## MoN (Pnma), In migration by the vacancy mechanism, on Mo's site, paired with a vacancy of Mo, axes b < c < a
PBEsol on r²SCAN geometries results
remark: the same calculation in r2SCAN missed its lab check; the perfect host can distort, which makes this less sure; a structure wasn't relaxed in its final electronic state
E$_{a}$ for diffusion at constant c$_{v}$: 2.68 eV

## HfC (Fm$\bar{3}$m, No. 225), vacancy-mediated platinum diffusion, C-site substitutional–vacancy pair, vacancy also on the C site
optB86b-vdW on r²SCAN geometries results
remark: the same calculation in r2SCAN missed its lab check
E$_{a}$ for diffusion at constant c$_{v}$: 3.74 eV